Calculations on the interface between a-Y0.6Si0.4O1.24N0.31 and 4H-SiC with r2SCAN (remark: a learned potential made the glass) yield a dielectric film density of 4.16 g/cc and an electronic dielectric constant of the gate insulator of 3.52.